First-principles data

r²SCAN run on NiGe4 (I4/mmm) finished: absorption cross section per particle volume (C_abs/V) for a small sphere immersed in water, 400 to 700 nm = 11 μm²/μm³, absorption cross section per particle volume (C_abs/V) for a small sphere immersed in water, 700 to 1350 nm = 2.7 μm²/μm³
r²SCAN run on MgPd8Al2 (Immm) finished: absorption cross section per particle volume (C_abs/V) for a small sphere immersed in water, 400 to 700 nm = 17 μm²/μm³, absorption cross section per particle volume (C_abs/V) for a small sphere immersed in water, 700 to 1350 nm = 5.1 μm²/μm³